alpha-trisilicon tetranitride, Cr in an interstitial position (Crᵢ) by DD-RSH-CAM (remark: a lower state may be missing; this method missed its lab check on levels) => ZPL of the conduction-band-to-defect transition (initial charge state +2) 4.41 eV, Franck–Condon shift for electron capture at charge +2 1.12 eV, mean phonon energy ħω for electron capture at q = +2 71 meV, lower limit of the Huang-Rhys parameter for electron capture at q = +2 15.9, classical electron capture barrier ΔEb (initial charge +2) 2.40 eV, peak emission energy Eem for electron capture at charge +2 (if radiative) 3.28 eV
polar orthorhombic hafnium(IV) oxide (Pca2₁), Nb substitutional on Hf (NbHf) by r²SCAN with HSE06 band edges (remark: this method missed its lab check on levels) => zero-phonon line for hole capture in charge state 0 3.89 eV, structural relaxation energy after a defect of charge 0 captures a hole 0.94 eV, average phonon energy for hole capture in charge state 0 73 meV, lower bound on the electron–phonon coupling strength (Huang–Rhys S) for hole capture at defect charge 0 12.9, classical hole capture barrier from the configuration coordinate diagram (initial charge 0) 2.31 eV, emission FWHM at 300 K for hole capture in charge state 0 0.66 eV
rutile titanium(IV) oxide (P4₂/mnm), Mo substitutional on Ti (MoTi) by r²SCAN with HSE06 band edges => zero-phonon line for hole capture in charge state +1 2.25 eV, structural relaxation energy after a defect of charge +1 captures a hole 0.96 eV, average phonon energy for hole capture in charge state +1 76 meV, lower bound on the electron–phonon coupling strength (Huang–Rhys S) for hole capture at defect charge +1 12.7, classical hole capture barrier from the configuration coordinate diagram (initial charge +1) 0.43 eV, emission FWHM at 300 K for hole capture in charge state +1 0.67 eV
B-ditantalum pentoxide, Cr in an interstitial position (Crᵢ) by HSE06 (remark: a lower state may be missing; this method missed its lab check on levels) => ZPL of the conduction-band-to-defect transition (initial charge state +4) 3.58 eV, Franck–Condon shift for electron capture at charge +4 1.23 eV, mean phonon energy ħω for electron capture at q = +4 79 meV, lower limit of the Huang-Rhys parameter for electron capture at q = +4 15.7, classical electron capture barrier ΔEb (initial charge +4) 1.12 eV, peak emission energy Eem for electron capture at charge +4 (if radiative) 2.35 eV
B1 magnesium monoxide, Pd in an interstitial position (Pdᵢ) by r²SCAN with HSE06 band edges (remark: a lower state may be missing) => ZPL of the conduction-band-to-defect transition (initial charge state +1) 3.42 eV, Franck–Condon shift for electron capture at charge +1 1.22 eV, mean phonon energy ħω for electron capture at q = +1 68 meV, lower limit of the Huang-Rhys parameter for electron capture at q = +1 18.0, classical electron capture barrier ΔEb (initial charge +1) 0.98 eV, PL FWHM (300 K, electron capture, initial charge +1) 0.73 eV
monoclinic HfZrO₄ (hafnium zirconate) (P2₁), Au substitutional on Zr (AuZr), ordered alloy by DD-RSH-CAM => ZPL of the conduction-band-to-defect transition (initial charge state -1) 3.41 eV, Franck–Condon shift for electron capture at charge -1 1.51 eV, mean phonon energy ħω for electron capture at q = -1 75 meV, lower limit of the Huang-Rhys parameter for electron capture at q = -1 20.1, classical electron capture barrier ΔEb (initial charge -1) 0.60 eV, peak emission energy Eem for electron capture at charge -1 (if radiative) 1.90 eV
rhombohedral yttrium oxide fluoride (R3̄m), Mo substitutional on Y (MoY) by r²SCAN with HSE06 band edges => ZPL of the conduction-band-to-defect transition (initial charge state +2) 3.96 eV, Franck–Condon shift for electron capture at charge +2 1.33 eV, mean phonon energy ħω for electron capture at q = +2 75 meV, lower limit of the Huang-Rhys parameter for electron capture at q = +2 17.9, classical electron capture barrier ΔEb (initial charge +2) 1.29 eV, PL FWHM (300 K, electron capture, initial charge +2) 0.79 eV
ZnTe (F-43m), interstitial N by DD-RSH-CAM (remark: a lower state may be missing; this method missed its lab check on levels) => zero-phonon line for hole capture in charge state -1 1.42 eV, structural relaxation energy after a defect of charge -1 captures a hole 0.58 eV, average phonon energy for hole capture in charge state -1 24 meV, lower bound on the electron–phonon coupling strength (Huang–Rhys S) for hole capture at defect charge -1 24.5, classical hole capture barrier from the configuration coordinate diagram (initial charge -1) 0.30 eV, free-to-bound emission peak (radiative hole capture, initial q = -1) 0.83 eV
rhombohedral ZnInGaO₄ (IGZO) (R3m), Au substitutional on In (AuIn) by DD-RSH-CAM => ZPL of the conduction-band-to-defect transition (initial charge state +2) 2.35 eV, Franck–Condon shift for electron capture at charge +2 1.44 eV, mean phonon energy ħω for electron capture at q = +2 68 meV, lower limit of the Huang-Rhys parameter for electron capture at q = +2 21.3, classical electron capture barrier ΔEb (initial charge +2) 0.14 eV, peak emission energy Eem for electron capture at charge +2 (if radiative) 0.91 eV
monoclinic As2Se3 (P21/c), Si on Se's site, on the 4e site with 2 As neighbours at a mean 2.43 Å by r²SCAN+rVV10 with HSE06 band edges (remark: a charge may not be stable) => zero-phonon line for hole capture in charge state -1 1.11 eV, structural relaxation energy after a defect of charge -1 captures a hole 0.59 eV, average phonon energy for hole capture in charge state -1 8 meV, lower bound on the electron–phonon coupling strength (Huang–Rhys S) for hole capture at defect charge -1 71.2, classical hole capture barrier from the configuration coordinate diagram (initial charge -1) 0.11 eV, emission FWHM at 300 K for hole capture in charge state -1 0.41 eV
tetragonal HfSiO₄ (hafnium(IV) silicate) (I4₁/amd), Al substitutional on Si (AlSi) by DD-RSH-CAM (remark: a lower state may be missing; this method missed its lab check on levels) => ZPL of the conduction-band-to-defect transition (initial charge state 0) 6.90 eV, Franck–Condon shift for electron capture at charge 0 1.57 eV, mean phonon energy ħω for electron capture at q = 0 60 meV, lower limit of the Huang-Rhys parameter for electron capture at q = 0 25.9, classical electron capture barrier ΔEb (initial charge 0) 4.53 eV, peak emission energy Eem for electron capture at charge 0 (if radiative) 5.33 eV
alpha-quartz germanium(IV) oxide (P3₁21), Sn substitutional on Ge (SnGe) by DD-RSH-CAM => ZPL of the conduction-band-to-defect transition (initial charge state +1) 6.54 eV, Franck–Condon shift for electron capture at charge +1 1.87 eV, mean phonon energy ħω for electron capture at q = +1 54 meV, lower limit of the Huang-Rhys parameter for electron capture at q = +1 34.9, classical electron capture barrier ΔEb (initial charge +1) 2.92 eV, peak emission energy Eem for electron capture at charge +1 (if radiative) 4.67 eV
α-gallium sesquioxide, Si substitutional on O (SiO) by r²SCAN with HSE06 band edges (remark: an unsure finite-size correction) => zero-phonon line for hole capture in charge state +4 2.34 eV, structural relaxation energy after a defect of charge +4 captures a hole 1.99 eV
2H-MoSe2 (P63/mmc), interstitial Zn by DD-RSH-CAM (remark: a lower state may be missing; this method missed its lab check on levels) => zero-phonon line for hole capture in charge state 0 0.81 eV, structural relaxation energy after a defect of charge 0 captures a hole 0.02 eV, free-to-bound emission peak (radiative hole capture, initial q = 0) 0.78 eV, emission FWHM at 300 K for hole capture in charge state 0 0.08 eV
α-aluminum(III) oxide (R3̄c), Mg substitutional on Al (MgAl) by DD-RSH-CAM (remark: a lower state may be missing; this method missed its lab check on levels) => ZPL of the conduction-band-to-defect transition (initial charge state 0) 7.86 eV, Franck–Condon shift for electron capture at charge 0 1.74 eV, mean phonon energy ħω for electron capture at q = 0 75 meV, lower limit of the Huang-Rhys parameter for electron capture at q = 0 23.4, classical electron capture barrier ΔEb (initial charge 0) 5.38 eV, peak emission energy Eem for electron capture at charge 0 (if radiative) 6.12 eV
4H-carborundum, Re substitutional on C (ReC), substitutional site 2a, coordination number 4 with Si ligands, mean bond length at the site 1.89 Å by r²SCAN with HSE06 band edges => zero-phonon line for hole capture in charge state 0 1.93 eV, structural relaxation energy after a defect of charge 0 captures a hole 0.38 eV, average phonon energy for hole capture in charge state 0 70 meV, lower bound on the electron–phonon coupling strength (Huang–Rhys S) for hole capture at defect charge 0 5.4, classical hole capture barrier from the configuration coordinate diagram (initial charge 0) 1.60 eV, emission FWHM at 300 K for hole capture in charge state 0 0.41 eV
wurtzite gallium mononitride (P6₃mc), Au in an interstitial position (Auᵢ) by r²SCAN with HSE06 band edges (remark: a lower state may be missing) => zero-phonon line for hole capture in charge state 0 3.04 eV, structural relaxation energy after a defect of charge 0 captures a hole 1.33 eV, average phonon energy for hole capture in charge state 0 40 meV, classical hole capture barrier from the configuration coordinate diagram (initial charge 0) 0.55 eV, emission FWHM at 300 K for hole capture in charge state 0 0.67 eV
ZB indium monophosphide, Re substitutional on In (ReIn) by DD-RSH-CAM => ZPL of the conduction-band-to-defect transition (initial charge state +1) 0.89 eV, Franck–Condon shift for electron capture at charge +1 0.11 eV, peak emission energy Eem for electron capture at charge +1 (if radiative) 0.78 eV, PL FWHM (300 K, electron capture, initial charge +1) 0.17 eV
wurtzite ZnO (P63mc), Ce on Zn's site by r²SCAN with HSE06 band edges (remark: not checked against measurements) => zero-phonon line for hole capture in charge state +1 1.66 eV, structural relaxation energy after a defect of charge +1 captures a hole 0.50 eV, average phonon energy for hole capture in charge state +1 62 meV, lower bound on the electron–phonon coupling strength (Huang–Rhys S) for hole capture at defect charge +1 8.0, classical hole capture barrier from the configuration coordinate diagram (initial charge +1) 0.68 eV, emission FWHM at 300 K for hole capture in charge state +1 0.45 eV
tetragonal zirconium(IV) oxide, Ru in an interstitial position (Ruᵢ) by DD-RSH-CAM (remark: a lower state may be missing; this method missed its lab check on levels) => ZPL of the conduction-band-to-defect transition (initial charge state +3) 3.90 eV, Franck–Condon shift for electron capture at charge +3 1.00 eV, mean phonon energy ħω for electron capture at q = +3 69 meV, lower limit of the Huang-Rhys parameter for electron capture at q = +3 14.5, classical electron capture barrier ΔEb (initial charge +3) 2.10 eV, peak emission energy Eem for electron capture at charge +3 (if radiative) 2.90 eV
yttrium aluminum garnet (Y₃Al₅O₁₂), W in an interstitial position (Wᵢ) by DD-RSH-CAM (remark: a lower state may be missing; this method missed its lab check on levels) => zero-phonon line for hole capture in charge state +3 4.29 eV, structural relaxation energy after a defect of charge +3 captures a hole 1.31 eV, average phonon energy for hole capture in charge state +3 87 meV, classical hole capture barrier from the configuration coordinate diagram (initial charge +3) 1.68 eV, free-to-bound emission peak (radiative hole capture, initial q = +3) 2.98 eV, emission FWHM at 300 K for hole capture in charge state +3 0.82 eV
ferroelectric lithium metatantalate, S substitutional on O (SO) by r²SCAN with HSE06 band edges => zero-phonon line for hole capture in charge state +1 2.87 eV, structural relaxation energy after a defect of charge +1 captures a hole 2.33 eV, average phonon energy for hole capture in charge state +1 21 meV, lower bound on the electron–phonon coupling strength (Huang–Rhys S) for hole capture at defect charge +1 111.9, classical hole capture barrier from the configuration coordinate diagram (initial charge +1) 0.03 eV
zinc-blende GaAs (F-43m), Ti on Ga's site by DD-RSH-CAM (remark: this method missed its lab check on levels) => zero-phonon line for hole capture in charge state -1 1.19 eV, structural relaxation energy after a defect of charge -1 captures a hole 0.12 eV, average phonon energy for hole capture in charge state -1 27 meV, lower bound on the electron–phonon coupling strength (Huang–Rhys S) for hole capture at defect charge -1 4.4, classical hole capture barrier from the configuration coordinate diagram (initial charge -1) 2.42 eV, free-to-bound emission peak (radiative hole capture, initial q = -1) 1.07 eV
monoclinic Al₇BN₈ (Cm), Ta substitutional on Al (TaAl), ordered compound, not a random alloy, Wyckoff site 4b, 4 × N at d_avg = 1.90 Å by HSE06 => zero-phonon line for hole capture in charge state +1 3.20 eV, structural relaxation energy after a defect of charge +1 captures a hole 1.29 eV, average phonon energy for hole capture in charge state +1 70 meV, lower bound on the electron–phonon coupling strength (Huang–Rhys S) for hole capture at defect charge +1 18.4, classical hole capture barrier from the configuration coordinate diagram (initial charge +1) 0.71 eV, free-to-bound emission peak (radiative hole capture, initial q = +1) 1.91 eV